Simulation summary

Fe$_5$Ni$_2$ [R$\bar{3}$m, #166], (11$\bar{2}$0) slab by DFT (r2SCAN) => surface energy γ 2.2 J m⁻²
CoAs$_2$O$_6$ [P$\bar{3}$1m, #162], (0001) slab by DFT (r2SCAN) => surface energy γ 0.9 J m⁻²
AuInI$_4$ [P2$_1$/m, #11], (11$\bar{1}$) slab by r2SCAN+rVV10 => surface energy γ 0.1 J m⁻²
CoTeO3 [Pbca], (001) surface by DFT (r2SCAN) => surface energy γ 0.5 J m⁻²
Li$_3$V$_2$Sb$_4$ [P6$_3$/mmc, #194], (10$\bar{1}$1) slab by DFT-PBEsol => surface energy γ 0.9 J m⁻²
Th$_2$RuSi$_3$ [Imm2, #44], (112) slab by DFT (r2SCAN) => surface energy γ 1.3 J m⁻²
Pd$_2$PtCu [Cmmm, #65], (010) slab by DFT (r2SCAN) => surface energy γ 1.9 J m⁻²
Sr$_2$NiGa [R3m, #160], (0001) slab, non-spin-polarized by r2SCAN+rVV10 => surface energy γ 0.4 J m⁻²